DFT results

We ran transition-state theory on optB88-vdW//r²SCAN+rVV10 on (cyclopentadienyl)trimethoxohafnium adsorbed on a full inhibitor layer of acetic acid (bound by AcOH → C2H3O2* + ½ H2; 6.7 per nm²) on clean Cu(111) surface (supercell area of 1.48 nm²) (remark: not checked against measurements; with estimated vibrations) and found that its log10(k_des/s⁻¹) for molecular desorption at 150 °C is 12.3. We ran transition-state theory on optB88-vdW//r²SCAN+rVV10 on hydridodimethylaluminium adsorbed on a full inhibitor layer of butanethiol (bound by BuSH → C4H9S* + ½ H2; 5.6 per nm²) on clean TiN(100) (supercell area of 1.78 nm²) (remark: not checked against measurements; its electronic state is in doubt; the reference layer relaxed to a lower form; with estimated vibrations) and found that its log10(k_des/s⁻¹) for molecular desorption at 150 °C is 12.0 and its log10(k_des/s⁻¹) for molecular desorption at 250 °C is 12.7. When tricarbonyl(trimethylenemethane)ruthenium adsorbed on a full inhibitor layer of (dimethylamino)dimethyl(octyl)silane (bound by SiMe2(nOct)(NMe2) → SiC12H28N* + ½ H2; 1.9 per nm²), less one molecule per cell, on clean Ru(0001) surface (supercell area of 1.57 nm²) is calculated with transition-state theory on r²SCAN+rVV10 (remark: not checked against measurements; it binds more strongly between the inhibitors; the reference layer relaxed to a lower form; with estimated vibrations), the log10(k_des/s⁻¹) for molecular desorption at 150 °C is 12.9. We ran transition-state theory on rev-vdW-DF2//r²SCAN+rVV10 on WOCl4 adsorbed on a full inhibitor layer of (dimethylamino)trimethylsilane (bound by SiMe3(NMe2) + H* → SiC3H9* + C2H7N; 2.7 per nm²) on amorphous Al₂O₃ surface with an OH density of 7.2 nm⁻² (supercell area of 1.11 nm²) (remark: not checked against measurements; one patch of a glass that a learned potential made; the slab has a lower form; with estimated vibrations) and found that its log10(k_des/s⁻¹) for molecular desorption at 250 °C is 12.6.